Crystal; Symmetry; Case; Method; Remark; Result
4-formula-unit SrTiO3 perovskite supercell with 1 Ba substituted for Sr; -; (001) film at -3% biaxial strain, space group Cmm2; r2SCAN+rVV10; "not checked against measurements; for one orientation of the dopants"; "average bond length d_av of Ba 2.758 angstrom; smallest nearest-neighbor distance around Ba 2.669 angstrom; effective coordination number of Ba 11.4; maximum displacement d_max of Ba from its ideal site 0.11 angstrom; average bond length d_av of Sr 2.717 angstrom; smallest nearest-neighbor distance around Sr 2.558 angstrom"
electron-induced dipolar dissociation of gaseous TiCl(NH2)2 into TiCl(NH2)⁺ and NH2⁻; -; -; r2SCAN-D4//ωB97X-D3(BJ); not checked against measurements; reaction threshold energy from thermochemistry at 0 K 10.58 eV
gas-phase dissociation CuH(vtms)⁺ (rearranged) → Cu(vtms) + H⁺; -; vtms: vinyltrimethylsilane; ωB97M-V//ωB97X-D3(BJ); not checked against measurements; D(0 K) 9.53 eV
bond scission of adsorbed CHCOH that gives CHCO* and H* on copper (111); -; -; rev-vdW-DF2; a much lower path may exist; "r(O···H) of the scissile bond in the transition structure 1.16 angstrom; modulus of the imaginary harmonic frequency of the transition structure on a rigid slab 671 cm^-1; net Bader charge of the adsorbate at the transition state -0.20 e; ΔE_ZPE‡ for the forward reaction -0.23 eV"
amorphous SiO2 with an areal OH density of 4.1 groups/nm²; -; "reaction O-SiH2(NHtBu)* + H2O → O-SiH2(OH)* + tBuNH2 (co-reactant's ligand exchange; following O-H* + SiH2(NHtBu)2 → O-SiH2(NHtBu)* + tBuNH2; the grafted Si is bonded to one O of the surface), 1.45 nm² simulation cell"; ωB97M-V//r2SCAN+rVV10 with a CCSD(T) cluster correction; "r2SCAN+rVV10 missed its lab check on barriers; a higher saddle may lie on the way; one patch of a glass that a learned potential made"; "activation barrier relative to the adsorbed state 0.29 eV; E_TS − E(separated reactants) -0.13 eV; energetic span of the reaction path, desorption included (largest rise from any state to a later one) 0.29 eV"
gaseous MgMeCl; -; name: chloro(methyl)magnesium; ωB97M-V without VV10//ωB97X-D3(BJ); not checked against measurements; isotropic static electronic polarizability 7.96 Å3
CH3C(O)2CHC(CH3)O* + O* → CH3C(O)2CHC(CH2)O* + OH* on Ru(10-15); -; -; harmonic transition-state theory on RPBE//rev-vdW-DF2; -; "base-10 logarithm of the per-site forward rate constant in s⁻¹ at 200 °C and unit coverages 0.2; base-10 logarithm of the per-site forward rate constant in s⁻¹ at 300 °C and unit coverages 2.3; base-10 logarithm of the per-site forward rate constant in s⁻¹ at 400 °C and unit coverages 3.8; log10 of the reverse rate coefficient in s⁻¹ per surface site at 300 °C, for unit coverages of the reacting species 1.0"
dicobalt hexacarbonyl tert-butylacetylene adsorbed on hydroxylated bixbyite Y2O3(111), with 3.1 bridging OH per nm²; -; coverage 0.52 × 10¹⁴ cm⁻², molecular state; rev-vdW-DF2//r2SCAN+rVV10; not checked against measurements; E_ads (negative for stable adsorption) -1.59 eV
sublimation of solid Al2(NiPr2)2H4 to gaseous Al2(NiPr2)2H4; -; molecular crystal, SG C2/c, 2 f.u./primitive cell; rev-vdW-DF2; "this method missed its lab check on differences between like compounds; this functional's sublimation energies depend on the pseudopotentials"; "ΔE_sub (static, no vibrations) 123.8 kJ/mol; ΔH_sub(298 K) 120.6 kJ/mol; E_coh (relative to isolated molecules at the in-crystal geometry) 125.1 kJ/mol; conformational energy change from the in-crystal to the relaxed gas-phase geometry -1.3 kJ/mol"
Si segregant at the Ta-terminated Cu(111)/WC-type TaN(0001) coincidence interface; -; solute coverage 1 atom per 0.66 nm², 4:3 coincidence cell, 30° rotation, TaN strained -0.6% and -0.6%; DFT (r2SCAN); "not checked against measurements; an idealized interface, with no sites tried inside the TaN; the host has moments that may be an artifact; the conductor would break within itself first"; solute segregation energy to the free TaN fracture surface relative to a substitutional site in bulk Cu (negative if bound) -0.41 eV
layer of adsorbed cyclopentadienyl (Cp) on the Si-terminated (111) surface of CoSi2; -; periodic surface cell of 1.12 square nanometres; rev-vdW-DF2; -; "eΦ at an adsorbate coverage of 0.9 per nm² 4.47 eV; average net Bader charge on each adsorbate at 0.9 nm^-2 -0.67 e; eΦ at an adsorbate coverage of 1.8 per nm² 4.09 eV; average net Bader charge on each adsorbate at 1.8 nm^-2 -0.74 e; eΦ at an adsorbate coverage of 2.7 per nm² 3.95 eV; average net Bader charge on each adsorbate at 2.7 nm^-2 -0.94 e"
rutile TiO2 supercell (8 formula units) with 2 P substituting for Ti and 2 N for O; -; relaxed to zero stress, lowest-energy configuration sampled, SG C2; r2SCAN+rVV10; "not checked against measurements; the rutile cell is partly reconstructed"; "normalized projection of the VBM onto O atoms 0.50; normalized projection of the VBM onto N atoms 0.39; normalized projection of the VBM onto Ti atoms 0.11; titanium character of the conduction-band-edge states 0.91; oxygen character of the conduction-band-edge states 0.07"
β-silicon nitride; -; substitutional Zn impurity at the Si site (ZnSi), charge -1, spin 1/2, about Cs symmetry, nucleus: Si with 4 N at 1.72 to 1.74 Å, 1.74 Å from the atom with the most spin, mean of 2 alike; PBEsol on HSE06 geometries; the isotropic part lacks core polarization; "isotropic HFCC of ²⁹Si 20.1 MHz; ²⁹Si dipolar hyperfine coupling T (A∥ = a_iso + 2T) 0.42 MHz"
amorphous In-Ga oxide (In:Ga = 2:1); -; "In atom (bonded to 5 O and 1 H; to 6 O without the defect; 1.99 Å from the defect) at interstitial H (charge -1; as H on metal; nearest metals In at 1.9 Å, In at 2.0 Å, In at 2.4 Å, Ga at 2.7 Å and Ga at 3.2 Å)"; LAK on r2SCAN geometries; "such values missed their lab check, which had only other elements; a learned potential made the glass; usually not the lowest form at this charge"; indium-115 quadrupolar coupling C_Q 207 MHz
the gas-phase reaction Ni(dmap)2 → Ni(dmap) + dmap; -; dmap: 1-dimethylamino-2-propoxide; a collision-limit estimate on CCSD(T)//PBE0-D3(BJ) with Lindemann falloff; "not checked against measurements; a ground state's spin is unsure; the program warned about an electronic state"; log10(k_max / s⁻¹) at 300 °C in 100 Pa N2, with k_max an upper bound on the rate constant -21.8
titanium disilicide; Fddd; neutral Si monovacancy (VSi); DFT (r2SCAN); not checked against measurements; formation energy referenced to bulk Si 2.46 eV